DFT results

With PBE+D3, we obtain for Sn3S5Se (Cm) (remark: doubtful) a mean electron effective mass of 0.37 electron masses.

Calculations on LaYLuScO6 (R3) with PBE yield a mean electron effective mass of 0.57 electron masses.

Calculations on B2Te5 (I4/m) with optB88-vdW yield a mean electron effective mass of 0.33 electron masses.

Calculations on ordered Hf0.5Zr0.5O2 (P-4m2) (+1.6% biaxial strain in the (001) plane) with PBE yield a mean electron effective mass of 0.84 electron masses.

With LDA, we obtain for ordered Sb2Se1.5Te1.5 (Pmn21) (+0.5% biaxial strain in the (010) plane) (remark: doubtful: the gap is so narrow that the bands may be inverted) a mean electron effective mass of 0.11 electron masses.

Calculations on Ga3P2As (P3m1) (-0.8% biaxial strain in the (0001) plane) with LDA+SOC (remark: doubtful) yield a mean electron effective mass of 0.18 electron masses.

With PBEsol, we obtain for 4H-zinc sulfide (P63mc) (+1.6% biaxial strain in the (10-10) plane) a mean electron effective mass of 0.17 electron masses. Experiment gives unstrained ZnS (hexagonal (C6v)) an electron mass of 0.28 m_e (single crystal).

Calculations on a sheet of Sb2Te3 with PBE yield a mean electron effective mass of 0.11 electron masses.

Calculations on ordered In0.25Ga0.75Se0.5S0.5 (P3m1) (at 2 GPa) with PBE+D4 yield a mean electron effective mass of 0.13 electron masses.

With PBE, we obtain for Ge2SbScS5 (P3m1) (remark: doubtful) a mean electron effective mass of 0.76 electron masses.

Calculations on MgPbO2 (P4mm) with rev-vdW-DF2 yield a mean electron effective mass of 0.64 electron masses.

Calculations on ordered Mg0.4Zn0.6O (R3m) with PBEsol yield a mean electron effective mass of 0.22 electron masses.

Calculations on ordered Na0.5Li0.5BO2 (I-4) (at 6 GPa) with PBE yield a mean electron effective mass of 0.66 electron masses.

With MS2, we obtain for HfTeF2 (P4/mmm) (remark: doubtful: the gap is so narrow that the bands may be inverted) a mean electron effective mass of 0.21 electron masses.

Calculations on CaTiO3 (R-3) with PBEsol (remark: doubtful) yield a mean electron effective mass of 2.66 electron masses.

With PBE, we obtain for CdBeSeTe (P3m1) a mean electron effective mass of 0.12 electron masses.

With PBEsol, we obtain for ordered Cd0.5Zn0.5SnO3 (R3) (+1.5% uniaxial strain along [0001]) a mean electron effective mass of 0.18 electron masses.

With PBE, we obtain for YTlOSe (Pmm2) (+1.6% biaxial strain in the (010) plane) a mean electron effective mass of 0.47 electron masses.

With revPBE+D3, we obtain for MgCd3Zn3O7 (Cm) a mean electron effective mass of 0.13 electron masses.

Calculations on Y2InN3 (Immm) with MS2 yield a mean electron effective mass of 0.39 electron masses.

With PBEsol, we obtain for CsRbGe2Br6 (Pm) a mean electron effective mass of 0.57 electron masses.

Calculations on ordered Sn0.2Si0.8C (P3m1) (+4.5% uniaxial strain along [11-20], other dimensions held) with PBEsol yield a mean electron effective mass of 0.44 electron masses.

With rev-vdW-DF2, we obtain for boron phosphide (P-6m2) (+2% biaxial strain in the (0001) plane) a mean electron effective mass of 0.35 electron masses. As measured, unstrained BP (zincblende, F-43m) has an electron mass of 0.67 m_e (300 K).

With LAK, we obtain for BaSrZr2O6 (Fm-3m) a mean electron effective mass of 0.52 electron masses.

Calculations on Y2Sc4GaN7 (R3m) with PBE (remark: doubtful: the gap is so narrow that the bands may be inverted) yield a mean electron effective mass of 0.27 electron masses.

With AM05, we obtain for Cd2SSe (P-4m2) a mean electron effective mass of 0.10 electron masses.

Calculations on CuAu-ordered GaAs0.5P0.5 (-4.5% biaxial strain in the (001) plane, other dimensions held) with r²SCAN+D3(BJ) yield a mean electron effective mass of 0.31 electron masses.

With PBEsol, we obtain for Ba2ZrPbO6 (P4/mmm) (-1.2% biaxial strain in the (001) plane) a mean electron effective mass of 0.21 electron masses.

With r2SCAN, we obtain for Ge11Si3 (Cm) a mean electron effective mass of 0.16 electron masses.

With optB88-vdW, we obtain for ordered PbS0.25Se0.25Te0.5 (P2/m) (remark: doubtful) a mean electron effective mass of 0.14 electron masses.

With PBE, we obtain for GaAlNP (Cm) (-1% biaxial strain in the (010) plane) (remark: doubtful: the gap is so narrow that the bands may be inverted) a mean electron effective mass of 0.15 electron masses.

Calculations on Y2Sc2AlN5 (Cm) with LAK yield a mean electron effective mass of 0.34 electron masses.